BH$_{3}$ adsorbed on the Rh(111) surface with 1.3 preadsorbed acetylacetonate ligands per nm², 1.57 nm² cell, acac: acetylacetonate | optB88-vdW//rev-vdW-DF2 (remark: the same calculation in rev-vdW-DF2 missed its lab check on clean surfaces) | E$_{ad}$ (negative = bound) -2.45 eV
reaction NH* + O* → OH* + N* on Ni(111) | r²SCAN+rVV10//rev-vdW-DF2 (remark: not checked against measurements) | ΔE of reaction with adsorbates at infinite separation 0.40 eV
low-density non-crystalline InGaZnO$_{4}$ (mass density 5.24 g/cm³), O atom (bonded to 1 In, 1 Ga and 1 Zn; 2.56 Å from the defect) at interstitial H (charge -1; as a hydroxyl; nearest metals Ga at 2.6 Å, In at 2.7 Å, In at 2.7 Å, In at 2.9 Å and Zn at 3.0 Å) | r2SCAN (remark: not checked against measurements; a learned potential made the glass; metals trap two of the electrons, and in HSE06 such forms are almost never as stable as charge +1; includes a lasting rearrangement of the glass; without the cell's charged background, about 0.2 eV higher per unit of positive charge; with the core hole its sign may differ) | initial-state O 1s core-level binding energy shift relative to the O average in the defect-free film 0.07 eV | initial-state O 1s core-level shift (CLS) from the same atom's binding energy in the pristine structure -0.18 eV
α-quartz SiO$_{2}$, (V$_\text{O}$ + Sn$_\text{Si}$) complex, charge -1, spin 1/2, about C1 symmetry, nucleus: Sn with 3 O at 2.02 to 2.04 Å, part of the defect and with the most spin | DD-PBE0 on HSE06 geometries | atomic spin population (Voronoi partitioning) 0.361 electrons
adsorbate-free wurtzite-type ZnO(10$\bar{1}$0), surface O atom (bonded to 3 Zn, and to Hf of the adsorbate; 0.1 Å below the adsorbate-free surface's top heavy atom) beside the adsorbed product of the step HfCl3* → HfCl2* + Cl* (earlier: HfCl4 dissociates at its bond to Cl), adsorbed at a surface density of 0.75 × 10¹⁴ per cm² | PBEsol ΔSCF on r²SCAN+rVV10 geometries (remark: its lab check passed, but had no case like this; the product may have lower forms) | O 1s XPS binding energy referred to the vacuum level of the surface before adsorption and calibrated to a single measured peak 535.31 eV | O 1s CLS relative to the substrate component -0.31 eV
CO precursor or reactant on an unpassivated cubic TaN (100) surface, distorted, coverage 0.65 per nm², reacted: CNO (with N from the surface, on Ta) | r²SCAN+rVV10 (remark: this method missed its lab check; the thin slab distorts; the surface is metastable, as it has a lower form; other products may be lower) | E$_{ads}$ for reactive adsorption from the gas phase (negative if exothermic) -2.72 eV
amorphous In-Ga-Zn oxide (In:Ga:Zn = 1:1:2), Zn atom (bonded to 5 O; 2.53 Å from the defect) at interstitial H (charge -1; as a hydroxyl; nearest metals Zn at 2.5 Å, In at 2.6 Å, Zn at 2.6 Å, Zn at 2.9 Å and Zn at 3.0 Å) | r2SCAN (remark: not checked against measurements; a learned potential made the glass; it may ionize in a larger cell; metals trap two of the electrons, and in HSE06 such forms are almost never as stable as charge +1; includes a lasting rearrangement of the glass; without the cell's charged background, about 0.2 eV higher per unit of positive charge; with the core hole its sign may differ) | initial-state Zn 1s core-level binding energy shift relative to the Zn average in the defect-free film -0.39 eV | initial-state Zn 1s core-level shift (CLS) from the same atom's binding energy in the pristine structure -0.14 eV
rutile TiO2 with 1 Zr for Ti in 8 formula units, (001) film at -2% biaxial strain, space group C2/m | PBEsol (remark: not checked against measurements) | strain energy with respect to the stress-free structure 27.5 meV per formula unit | ⟨σ$_{∥}$⟩ (tension positive) -7.2 GPa
zinc-blende GeSi (space group F-43m), ordered model | r2SCAN | phonon cutoff frequency 12.5 THz | orientation-averaged slow shear wave velocity 3.68 km s⁻¹ | angle-averaged fast transverse acoustic (FTA) wave speed 4.11 km s⁻¹ | angle-averaged longitudinal acoustic (LA) velocity 6.61 km s⁻¹
gas-phase reaction Sb(NHMe)3 → SbH(NHMe)2 + HN=CH2 | transition-state theory on PBE0-D3(BJ) (remark: not checked against measurements) | log10[k∞(200 °C)/s⁻¹] -8.3 | log10[k∞(300 °C)/s⁻¹] -4.5 | log10[k∞(400 °C)/s⁻¹] -1.9
reaction Ru(acac)(CO)* → Ru(acac)* + CO* on Ru(10-15), acac: acetylacetonate | harmonic transition-state theory on rev-vdW-DF2 (remark: this method missed its lab check on barriers) | log10(k$_{1}$/s⁻¹), forward step, T = 200 °C 11.2 | log10(k$_{1}$/s⁻¹), forward step, T = 300 °C 11.5 | log10(k$_{1}$/s⁻¹), forward step, T = 400 °C 11.7 | log10(k$_{rev}$/s⁻¹) at 300 °C, per site at unit coverages 11.3
single K atom inserted into an organosilicate glass network (SiCOH) with a 2:3 ratio of methyl groups to Si atoms, charge state +1, E$_{F}$ at midgap, averaged over the lowest-energy site of each cell | r²SCAN+rVV10 on r²SCAN geometries (remark: not checked against measurements; the glass is a bond-switching model) | solution energy referenced to bulk K -2.19 eV | solution energy relative to a free K atom -3.11 eV
amorphous Ga-Zn-O with Ga:Zn = 1:2, O atom (bonded to 2 Ga and 2 Zn at 1.83 to 2.13 Å), quenched structure 1, no defects | r²SCAN with semicore states (remark: such values missed their lab check; a learned potential made the glass) | NQCC C_Q for ¹⁷O -2.62 MHz
gas-phase ion-pair formation e⁻ + iPrCp → C8H10⁺ (SMILES CC(C)C1=CC=C[C]1) (rearranged) + H⁻ + e⁻, parent molecule: isopropylcyclopentadienyl radical | r²SCAN-D4//ωB97X-D3(BJ) (remark: not checked against measurements) | thermochemical onset at 0 K 11.15 eV
hydroxylated α-Al2O3(0001), with 15.3 bridging OH per nm², C atom (in C10H24MoN3; bonded to 3 H and N; one of 2 alike) of the adsorbed product of the step O-H* + Mo(NtBu)2(NMe2)2 → O-Mo(NtBu)2(NMe2)* + HNMe2, coverage 0.73 per nm² | HSE06 ΔSCF on r²SCAN+rVV10 geometries (remark: its lab check passed, but had no case like this; the product may have lower forms) | C 1s XPS binding energy referred to the vacuum level of the surface before adsorption and calibrated to a single measured peak 290.32 eV
MoO$_{2}$Cl adspecies on the Si termination of tetragonal MoSi$_{2}$(112) | rev-vdW-DF2 (remark: the surface itself rearranges) | nearest-neighbour Mo_ads–Si_surf distance 2.56 Å | minimum Mo-Mo bond length between adsorbate and surface 3.29 Å | nearest-neighbour O_ads–Si_surf distance 1.67 Å | Mo–Cl bond length in the adsorbate 2.36 Å | Mo–O bond length in the adsorbate 1.94 Å
the gas-phase dissociative electron attachment e⁻ + TaF2 → TaF⁻ + F | PBE0-D3(BJ)//ωB97X-D3(BJ) (remark: not checked against measurements; a ground state's spin is unsure) | thermochemical onset at 0 K 5.95 eV
tetragonal (P42/nmc) HfO2 with Mg on 3.12% of the cation sites and compensating vacancies on 1.56% of the O sites, clamped to the polar phase's (111) plane at +1% biaxial strain, in its own lowest orientation, one quasi-random Hf31MgO63 cell | r²SCAN+rVV10 (remark: this method missed its lab check; the tetragonal cell is distorted, and is tetragonal only on average) | one third of the trace of the static dielectric tensor at fixed strain 37.9 | out-of-plane static permittivity at fixed strain, fourfold axis about 55° from the film normal 41.3 | smallest principal component of the clamped static dielectric tensor 19.4 | ε$_{2}$^S (static, ε$_{1}$^S ≤ ε$_{2}$^S ≤ ε$_{3}$^S, principal values) 34.8 | largest principal static ε$_{r}$ at constant strain 59.7
Mg in place of one Ni atom 0.7 Å below the Ni-terminated δ-Ni2Si(100) surface, axes b < a < c, Mg relaxes off the site | r²SCAN+rVV10 on rescaled rev-vdW-DF2 geometries (remark: the same calculation in rev-vdW-DF2 missed its lab check on pure metals) | segregation energy E$_{seg}$ with respect to the same type of site at a depth of 3.8 Å (negative if this site is favoured) -1.47 eV
third transition state in the aqueous cleavage of the Si-N bond of Si(OSiH3)2(NH2)-NHSiH3 (a cluster model of silicon oxynitride) by HF with H3O⁺, 3 further explicit waters, etchant at 1 mol/L, its parts already together, associative path; at this point: Si-O forms | ωB97M-V/SMD//B3LYP-D4 | Wiberg bond order (WBO) of the silicon–nitrogen bond to the leaving group 0.49 | IAO charge on the central Si atom 1.89 e | q$_{IAO}$(leaving N) -0.94 e | WBI(Si–O, forming) 0.07
selenium–silver neutral-atom pair in isolation, lowest-lying state found, unrestricted orbitals | scalar-relativistic Hartree-Fock (remark: unlike r2SCAN's) | number of spin-up minus spin-down electrons with the atoms 0.35 Å apart 3
gas-phase reaction Te(OEt)2 + NH3 → Te(NH2)(OEt) + EtOH | ωB97M(2)//PBE0-D3(BJ) (remark: not checked against measurements) | ΔrH(298 K) 11.6 kJ mol⁻¹
polar dissociation of an isolated Sc(OH)$_{3}$ molecule to Sc(OH)$_{2}$⁺ and OH⁻ by electron impact | PBE0-D3(BJ)//ωB97X-D3(BJ) (remark: not checked against measurements) | thermochemical onset at 0 K 9.67 eV
bare ($\bar{1}$11) surface of monoclinic HfO$_{2}$, reaction HfCl3* → HfCl2* + Cl* (further dissociation; following HfCl4 → HfCl3* + Cl*; the grafted Hf is bonded to two O of the surface), 1.31 nm² supercell | r²SCAN+rVV10 (remark: not checked against measurements; the initial surface has a lower form) | reaction energy ΔE 0.35 eV | reaction energy into the product at the optimal site identified 0.27 eV